Calculated properties

We ran HSEsol on a sheet of In2SeS and found that its calculated max. energy gap near EF is 2.309 eV and its calculated ε(lowest unoccupied) − ε(highest occupied) is 2.309 eV.
We ran r²SCAN+SOC on a (110) film of In2TeSe (around 9 Å thick, {100} surface in the parent cubic setting) and found that its calculated Eg is 0.00 eV.
We ran SevenNet-0 (machine-learned potential) on the Nb2CN(1 0 0) surface (Imm2) (t_film = 9.0 Å) and found that its surface energy σ is 1.92 J/m^2.
When a neutral W monovacancy (V_W) in WSiC2 (P6_3mc) (relative to the pure elements, supercell of 32 atoms) is calculated with RPBE (remark: doubtful: it includes the strain energy of another functional's geometry), the defect formation enthalpy ΔHf is 1.93 eV.
When C-site B (B_C) (next to 4 Ta and 2 Zr) in zirconium tantalum carbide ZrTa3C4 (Pm-3m) (substituted fraction x = 1/16) is calculated with DFT-PBEsol (remark: doubtful), the mean density of states in a window of roughly ±0.4 eV centred on EF is 0.297 states/eV per atom.
We ran PET-OMat-S (machine-learned potential) on a neutral Si-on-Cu antisite defect (Si_Cu) in stannite Cu2CoSiS4 (relative to the pure elements, supercell of 32 atoms) (remark: not the ground state) and found that its defect formation enthalpy ΔHf is 1.45 eV.
We ran DFT-PBEsol on NaLiC2 (Imm2) and found that its static dielectric constant κ is 7.3.
We ran revTPSS on Sn2SiGe7 (Cm) and found that its mean density of states in a window of roughly ±0.4 eV centred on EF is 0.055 states/eV per atom.
When the zinc cadmium arsenide ZnCdAs4 (F222) is calculated with PBE0 (remark: doubtful: it includes the strain energy of another functional's geometry), the ΔE_mix vs. I4122 CdAs2 and I4122 ZnAs2 is -2.262 meV per atom.
We ran DFT-PBEsol on Co-site Zn (Zn_Co) in Ti-Mo-Co compound TiMoCo (Ima2) (substituted fraction x = 1/8) and found that its substitution energy E_sub is 0.92 eV.
We ran PBE+D3(BJ) on a sheet of In6Te3Se2S (Cm) (1 layer) (remark: doubtful) and found that its electron affinity is 4.20 eV.
We ran DFT (LDA) on the Cu-Al compound Cu3Al (Pmmn) and found that its mean density of states in a window of roughly ±0.2 eV centred on EF is 0.330 states/eV per atom.
When Se-site As (As_Se) (next to 3 Mo) in NbMoS2Se2 (P3m1) (substituted fraction x = 1/8) is calculated with GFN1-xTB (tight binding), the mean density of states in a window of roughly ±0.4 eV centred on EF is 0.692 states/eV per atom.
When beta-NiAl is calculated with DFT-PBEsol, the mean density of states in a window of roughly ±0.4 eV centred on EF is 0.410 states/eV per atom.
We ran DFT-r2SCAN on the (110) surface of B2 MnPd (Pm-3m) (13.0 Å film) (remark: not the ground state; doubtful: it includes the strain energy of another functional's geometry) and found that its surface energy σ is 1.37 J/m^2.
When the Tb-Y-Al compound TbYAl8 (Imm2) is calculated with DFT-PBEsol, the mean interatomic distance between yttrium and its 13 nearest neighbouring atoms is 3.085 angstrom.
When a sheet of Bi2Sb2Te3Se3 is calculated with LDA+SOC, the VBM depth below vacuum is 5.49 eV.
When the (010) surface of HfSnO4 (P21/m) (3.4 Å film) is calculated with DFT-PBEsol, the electron affinity is 4.97 eV.
When a (11-20)-oriented surface of magnesium zinc oxide MgZnO2 (R-3m) (t_film = 4.5 Å) is calculated with DFT-PBEsol, the surface energy σ is 2.01 J/m^2.
When a (10-10)-oriented surface of Li-Ag compound LiAg (P6_3/mmc) (t_film = 10.2 Å) is calculated with DFT-PBE, the mean density of states in a window of roughly ±0.2 eV centred on EF is 0.361 states/eV per atom.
We ran LAK on a neutral Mg monovacancy (V_Mg) (site 3 of 3) in Mg-Al compound Mg7Al (P-6m2) (48-atom cell, Al-rich growth conditions) (remark: doubtful: it includes the strain energy of another functional's geometry) and found that its defect formation enthalpy ΔHf is 0.79 eV.
We ran PET-OMat-S (machine-learned potential) on Pd5Ni (P-3m1) and found that its formation enthalpy is 0.01 eV per atom.
When a substitutional Pb dopant (Pb_Bi) in rhombohedral Bi (with 3.12% lead) is calculated with DFT-PBEsol (remark: doubtful), the mean density of states in a window of roughly ±0.4 eV centred on EF is 0.289 states/eV per atom.
We ran MACE-MPA-0 (machine-learned potential) on Hf2CO (R-3m) and found that its polycrystalline shear modulus in the Voigt-Reuss-Hill approximation is 110.2 GPa, its modulus of elasticity (Hill average) is 281.9 GPa, its single-crystal elastic constant C11 is 381.4 GPa, its single-crystal elastic constant C12 is 145.1 GPa, its single-crystal elastic constant C13 is 119.9 GPa and its single-crystal elastic constant C33 is 385.6 GPa.
When a neutral Si vacancy in β-Si3N4 (P63/m) (28-atom cell, N-rich) is calculated with DFT-PBEsol, the defect formation enthalpy ΔHf is 8.97 eV.
When a neutral W-on-Te antisite (next to 3 W) in NbWTe4 (P-6m2) (24-atom cell) is calculated with rev-vdW-DF2, the mean density of states in a window of roughly ±0.4 eV centred on EF is 0.603 states/eV per atom.
We ran DFT-PBEsol on Ga-site Pb (Pb_Ga) (next to 2 As and 2 P) in Ga2Al2P3As (Pm) (biaxially strained by +3.6% in (100) (hexagonal {0001}), doped with 25% lead) and found that its unit cell dimension a is 6.748 angstrom, its lattice constant b is 4.038 angstrom, its length of lattice vector c is 6.986 angstrom, its mean dopant-site bond length (CN = 4) is 2.656 angstrom and its change in average atomic volume is 1.453 %.
When the titanium palladium nickel silicide Ti2PdNiSi4 (Pm) is calculated with DFT-PBEsol, the mean density of states in a window of roughly ±0.4 eV centred on EF is 0.423 states/eV per atom.
When a (11-20)-oriented surface of niobium phosphide NbP (P-6m2) (t_film = 4.9 Å) is calculated with PET-OMAD-S (machine-learned potential), the surface energy σ is 2.32 J/m^2.
We ran DFT (LDA) on the cobalt nickel silicide CoNiSi2 (Pmn2_1) and found that its mean density of states in a window of roughly ±0.4 eV centred on EF is 0.352 states/eV per atom.
We ran DFT-r2SCAN on TiSn3S4Te3Se (Cm) and found that its mean density of states in a window of roughly ±0.4 eV centred on EF is 0.283 states/eV per atom and its ΔE_mix vs. C2/m TiSn3S4Te4 and C2/m TiSn3S4Se4 is 9.114 meV per atom.
We ran DFT-PBEsol on the (100) surface of HfTiO4 (C2) (7.3 Å film) and found that its mean nearest-neighbour (NN) spacing is 1.874 angstrom, its separation of the film's two opposite outermost atomic planes is 6.666 angstrom and its smallest interatomic separation is 1.791 angstrom.